Compound	Symmetry	System	Method	Remark	Result
hydroxylated monoclinic HfO2(-111) with 2.3 terminal OH, 2.3 bridging OH and 2.3 H2O per nm²	-	reaction O-H* + MgCp2 → O-Mg(C5H5)* + CpH (first ligand exchange), 1.31 nm² cell	ωB97M-V//r2SCAN+rVV10	not checked against measurements	reaction energy (from the separated reactants to the separated products) -1.54 eV; reaction energy (from the separated reactants to the adsorbed products, before desorption) -1.86 eV; desorption energy of the gaseous product 0.32 eV
diffusion of the Si vacancy along the coincidence interface of C54 TiSi2(001) with Ta-terminated WC-type TaN(0001)	-	matched at 7:19 surface cells, rotated by 4.2°, TaN strained by -1.2% and -1.8%, with a the shortest axis and c the longest	RPBE	the same calculation in r2SCAN missed its lab check; an idealized interface	segregation energy from the same defect in bulk TiSi2 (negative if bound) -1.17 eV
InGaZnO4 quenched into the amorphous state at 3 K ps⁻¹	-	O atom (of a hydroxyl; neighbours Ga at 1.84 Å (which has 4 O), In at 2.12 Å (5 O); H at 1.004 Å; 1.0 Å from the defect) at interstitial H (charge +1; as a hydroxyl; nearest metals Ga at 2.4 Å, In at 2.6 Å, Zn at 2.7 Å, Zn at 2.7 Å and Ga at 2.9 Å)	LAK with a full core hole on r2SCAN geometries	such values missed their lab check; a learned potential made the glass	shift of the onset of the O K-edge absorption (relative to the same atom without the defect) 2.86 eV; shift of the centroid of the O K-edge absorption (relative to the same atom without the defect) 1.32 eV
the transition state of the gas-phase abstraction IrCl(CO)3 + SiCl3 → Ir(CO)3 + SiCl4	-	doublet path	ωB97X-D3(BJ)	-	magnitude of the imaginary frequency 87 cm-1; Ir-Si distance (additional bond between the two reactants) 2.82 Å; Ir-Si Mayer bond order (additional bond between the two reactants) 0.30; total Hirshfeld charge on the first reactant's atoms -0.03 e; net spin population on the first reactant's atoms 0.93
aluminium nitride (AlN)	-	Al-site Hf neighboring Al-site B, charge 0, spin 1/2, about C1 symmetry, nucleus: Al with 4 N at 1.87 to 1.89 Å, 3.06 Å from the atom with the most spin	r2SCAN on HSE06 geometries	-	quadrupole coupling eQVzz/h of ²⁷Al 3.63 MHz; net spin on the atom (in its Voronoi cell) 0.013 electrons
hafnon (hafnium(IV) silicate)	-	Hf-site Sb, charge 0, spin 1/2, about D2d symmetry, nucleus: O with 1 Si at 1.63 Å, 1 Sb at 2.15 Å and 1 Hf at 2.23 Å, 2.15 Å from the atom with the most spin, mean of 4 alike	r2SCAN on HSE06 geometries	this charge is never the stable one; in a test radical the isotropic part was over 25% off the all-electron value	isotropic ¹⁷O hyperfine coupling a -89.5 MHz; axial ¹⁷O hyperfine coupling b (A∥ = a + 2b) -13.7 MHz
amorphous In2O3	-	O atom (bonded to 4 In at 2.22 to 2.32 Å), defect-free, quenched sample 5	HSE06 on r2SCAN geometries	such values missed their lab check; a learned potential made the glass; the sign means little, as η is near 1	quadrupole coupling C_Q of ¹⁷O 2.22 MHz
(1-102)-oriented α-phase Al2O3 (initially adsorbate-free) with 2 F substituted per O removed, at 4.1 O removed per nm²	-	1.22 nm² cell	r2SCAN+rVV10	a rebuilt layer, which a real surface needn't reach	mean Bader charge (added F bonded to 2 Al) -0.90 e; mean F-Al bond length (added F bonded to 2 Al) 1.829 Å
α-quartz silicon(IV) oxide	P3221, no. 154	O-site F neighboring O-site C, net spin 1 μB at charge 0 and 0 μB at charge -1	r²SCAN	-	mass-weighted displacement ΔQ between the charge states (0/-1) 1.59 amu^½ Å; largest displacement of an atom between the charge states (0/-1) 0.11 Å
glassy La2Si2O7	-	one Ar atom, at one cell's bottleneck, in a ring of 2 La, 2 Si and 4 O atoms, centred 1.89 Å from the nearest atom of the undisturbed glass, closest contact Ar to O 2.49 Å	r2SCAN+rVV10	a learned potential made the glass; bonds of the glass change	length of the hop over the barrier 5.7 Å; largest net move of an atom of the glass in the hop over the barrier 1.1 Å; barrier of that single hop from its shallower side (at coarser settings) 1.22 eV; barrier of that single hop from its deeper side (at coarser settings) 2.37 eV
bare C54-TiSi2(001)	-	O atom (bonded to C and Si, and to Ti of the surface) of intact adsorbed SiMe3(OMe), coverage 0.64 per nm²	PBEsol ΔSCF on r2SCAN+rVV10 geometries	not checked against measurements; the thin slab distorts; the surface is metastable, as it has a lower form; at best metastable, as a reacted form is lower; a bond of the surface opens	core-level O 1s binding-energy shift (relative to O bonded to C and Si in gaseous SiMe3(OMe), after adding the adsorbate-free surface's work function) -0.20 eV
bilayer of ZrSSe (S-Zr-Se from the bottom) on ZrSSe (Se-Zr-S from the bottom) midway between AcB CbA and AcB AcB stacking	-	sites lettered from the bottom, anions in capitals	LDA	not checked against measurements	energy relative to AcB CbA stacking -7.47 meV per unit cell; interlayer spacing between the facing atomic planes 2.947 Å
clean wz-ZnO(10-10) surface	-	C atom (bonded to 3 H and C) of intact adsorbed EtSH, coverage 0.75 per nm²	HSE06 ΔSCF on r2SCAN+rVV10 geometries	not checked against measurements; at best metastable, as a reacted form is lower	core-level C 1s binding-energy shift (relative to C bonded to 3 H and C in gaseous EtSH) -0.12 eV
slab of Pca2_1 Hf0.5Zr0.5O2(111) in contact on both sides with the (111) surface of short-circuited platinum electrodes	-	6 cation planes thick, ordered alloy, fcc Pt strained to fit the film, abrupt single-domain model, polarization counted from cubic fluorite, with 1/2 O added and 1/2 H added for each outermost cation at its top interface, polarized toward the top interface	PBEsol on r2SCAN+rVV10 geometries	not checked against measurements; an electrode reconstructed; an electrode reconstructed in the reference capacitor	shift of the top interface's electron barrier from the stoichiometric interface's 0.35 eV
GaN(10-10), with one NH2 on each top Ga and one H on each top N	-	band of the rock of NH2 bonded to Ga (one mode per cell) at the reacting site after the step N-H* + SiMe3(NMe2) → N-SiMe3* + HNMe2, 1.0 nm² cell	GGA-PBEsol	not checked against measurements; another conformer than in r2SCAN+rVV10; the product may have lower forms	infrared intensity (per cell, field normal to the surface) 1.0 km/mol
capacitor at V = 0 (film: wurtzite ZnO (0001), both electrodes: TiC (111) with Ti termination)	-	8 cation planes thick, rock-salt TiC strained to fit the film, single domain, at the interface that the polarization points away from	r2SCAN+rVV10	not checked against measurements; the electrode is strained by up to 5.7%; an interface reacted	areal density of contacts from the film's O to the electrode's Ti 11.1 per nm²; shortest length of contacts from the film's O to the electrode's Ti 1.95 Å; mean length of contacts from the film's O to the electrode's Ti 1.95 Å; areal density of contacts from the film's Zn to the electrode's Ti 33.3 per nm²; shortest length of contacts from the film's Zn to the electrode's Ti 3.26 Å; mean length of contacts from the film's Zn to the electrode's Ti 3.27 Å
a-InGaZnO (In:Ga:Zn = 1:3:6)	-	O atom (bonded to 1 Ga and 2 Zn; to 1 Ga and 3 Zn without the defect; 2.89 Å from the defect) at an O vacancy (charge +2; the missing O was bonded to 1 Ga and 3 Zn; nearest metals Zn at 2.2 Å, Ga at 2.3 Å, Zn at 2.5 Å, Zn at 2.6 Å and Ga at 3.1 Å)	r²SCAN	not checked against measurements; a learned potential made the glass; includes a lasting rearrangement of the glass; without the cell's charged background, about 0.2 eV higher per unit of positive charge; with the core hole its sign may differ	initial-state O 1s binding-energy shift (relative to its element's mean in the defect-free film) 0.19 eV; initial-state O 1s binding-energy shift (relative to the same atom without the defect) -0.16 eV
SiO2 on the polar faces of Al0.25Ga0.75N	-	N atom (bonded to 1 Si at 1.89 Å, 1 Al at 1.96 Å and 2 Ga at 1.97 Å; bonded to the added Si; 1.3 Å into the Al0.25Ga0.75N from the interface at the metal face (0001) of Al0.25Ga0.75N) at a Ga dangling bond (backed by three N) with Si in place of the Ga (charge 0; 0.5 Å into the Al0.25Ga0.75N from the interface at the metal face (0001) of Al0.25Ga0.75N) in a stack	HSE06 ΔSCF	atoms' shifts narrowly missed their lab check; one small model of the interface	core-level N 1s binding-energy shift (relative to the same atom without the defect) 0.13 eV
a regular Si-Si bond with added H near the interface of SiO2 on Si0.75Ge0.25(001) strained to Si	-	1.5 Å into the Si0.75Ge0.25 from interface 1	HISS	one site in one model; the passivant doesn't stay bonded at the defect; the defect moves or rebonds away from this site; the same calculation in HSE06 missed its lab check	transition level above valence band of Si0.75Ge0.25 (+1/0) 0.17 eV; transition level above valence band of Si0.75Ge0.25 (0/-1) 1.07 eV
a-InGaZnO (In:Ga:Zn = 1:1:2)	-	O atom (neighbours Ga at 1.82 Å (which has 3 O), Zn at 1.96 Å (4 O), In at 2.02 Å (4 O); 2.8 Å from the defect) at an O vacancy with one H 2.2 Å away (charge 0; as H on metal; the missing O was bonded to 2 Ga and 1 Zn; the metals nearest to the vacant site are Ga at 1.9 Å, Zn at 2.5 Å, Ga at 2.7 Å, Zn at 3.1 Å and Zn at 3.2 Å)	HSE06 on r2SCAN geometries	a learned potential made the glass; this form is never the stable one in HSE06	net s spin on the atom (in its PAW sphere) 0.005 electrons; net p spin on the atom (in its PAW sphere) 0.047 electrons
the aqueous cleavage of the Si-Si bond of Si(OH)3-Si(SiH3)3 (a cluster model of silicon) by F⁻	-	3 further explicit waters, etchant at 1 mol/L, associative path	r2SCAN-D4/SMD//B3LYP-D4	this method missed its lab check; the vibrations don't confirm a saddle	Gibbs energy of the second transition state relative to the separated reactants (Si-Si breaks, 25 °C) 23.7 kJ/mol
germanium (Ge)	-	monovacancy neighboring substitutional Ga, in its lowest form at each charge	HSE	the spin is unsure; it may have changed its form; a charge isn't stable at this strain	transition level above the valence band top at -2% biaxial strain in the (001) plane in the most favourable orientation (-1/-2) 0.134 eV
splitting of the Si–Br bond in Si(SiH3)3–Br (a cluster mimicking Si after halogen-based etching) on reaction with HF under aqueous conditions	-	4 further explicit waters, etchant at 1 mol/L, associative path	r2SCAN-D4/SMD//B3LYP-D4	this method missed its lab check; the change with temperature is unreliable; rough, as its top isn't a saddle	log10 of the Eyring rate per bond in s⁻¹ (80 °C, 1 mol/L of etchant) 6.5
osmium monosilicide (OsSi)	Pm-3m, no. 221	free-standing 1.25 nm thick (110) film, 6 atomic layers, 300 K, current along [001]	RPBE on rescaled r2SCAN geometries	not checked against measurements	ballistic conductance per width (Fermi level shifted by -0.2 eV) 11.2 G₀/nm; ballistic conductance per width (Fermi level shifted by -0.1 eV) 10.9 G₀/nm; ballistic conductance per width (Fermi level shifted by +0.1 eV) 10.4 G₀/nm; ballistic conductance per width (Fermi level shifted by +0.2 eV) 10.1 G₀/nm
Sn-doped InSb (F-43m, 4.5×10²⁰ cm⁻³, 3.12% of Sb sites substituted)	-	periodic array of neutral dopants, at the undoped r2SCAN+rVV10 lattice, no spin-orbit coupling	LAK on r2SCAN geometries	the same calculation in HSE06 missed its lab check	rise of the absorption edge (undoped host with as many holes in rigid bands) 0.399 eV; optical effective mass (undoped host with as many holes in rigid bands) 0.380 m_e; unscreened plasma energy (undoped host with as many holes in rigid bands) 1.28 eV
InAl3P4	P-43m	B on P's site, an ordered alloy	HSE	-	distance from the B atom to its nearest neighbour, Al (charge +1) 2.33 Å; displacement of the B atom from the lattice site (charge +1) 0.05 Å; distance from the B atom to its nearest neighbour, Al (charge 0) 2.18 Å; displacement of the B atom from the lattice site (charge 0) 0.07 Å; distance from the B atom to its nearest neighbour, Al (charge -1) 2.12 Å; displacement of the B atom from the lattice site (charge -1) 0.10 Å
one F atom on free-standing monolayer h-BN with a four-atom hole (one N and its three neighbours)	-	at the transition state for passing through	RPBE-D3(0) on r2SCAN+rVV10 geometries	bonds of the sheet break open	net spin moment 1 μB
gaseous PMe2(OiPr)	-	name: isopropoxydimethylphosphine	ωB97X-D3(BJ)	-	Hirshfeld charge on the P atom 0.17 e; Hirshfeld charge on each methyl ligand -0.03 e; Hirshfeld charge on the isopropoxo ligand -0.11 e
monoclinic zirconium(IV) oxide	P21/c, no. 14	F in an interstitial position neighboring Zr-site La, charge -2, atom: F with 3 Zr at 2.25 to 2.81 Å, 8 O at 2.38 to 2.87 Å and 1 La at 2.48 Å, part of the defect	r²SCAN	-	Bader charge of F (ground state) -0.81 e
TaAs	I41md	free-standing 1.17 nm thick (001) film, 8 atomic layers, unlike faces with the top one Ta-terminated, with 8.4 H atoms/nm² adsorbed in an ordered layer on the top face, 300 K, current along the more conductive in-plane <100> axis	PBEsol + non-self-consistent spin-orbit coupling on rescaled r2SCAN geometries	not checked against measurements	ballistic conductance per width 6.55 G₀/nm; ballistic conductance per cross-sectional area 0.436 ×10¹⁵ S/m²; ratio to the bulk's ballistic conductance per area 13.2; ratio to the bulk's conductivity (at the same constant relaxation time) 11.8
reaction Ru(EtCp)2* + H* → Ru(EtCp)* + EtCpH* on Al-terminated RuAl(100) precovered with 13.6 H per nm²	-	1.61 nm² cell, EtCpH: 1-ethylcyclopentadiene	harmonic transition-state theory on rev-vdW-DF2	this method missed its lab check on clean surfaces' barriers; only an estimate, as no saddle converged; may be too fast, as any rise to the separated fragments isn't counted	log10 of the forward rate constant in s⁻¹ (200 °C, per site at unit coverages) -5.0; log10 of the forward rate constant in s⁻¹ (300 °C, per site at unit coverages) -2.1; log10 of the forward rate constant in s⁻¹ (400 °C, per site at unit coverages) 0.0
a single Co adatom at a B step (with a triangular microfacet) of Ag(111)	-	-	transition-state theory on r2SCAN+rVV10	this method missed its lab check on barriers	rate per path of hopping along the step's foot (25 °C) 3.5e+06 s⁻¹; rate per path of hopping along the step's foot (100 °C) 5.1e+07 s⁻¹; rate per path of hopping along the step's foot (250 °C) 1.1e+09 s⁻¹; rate per path of hopping along the step's foot (400 °C) 6.1e+09 s⁻¹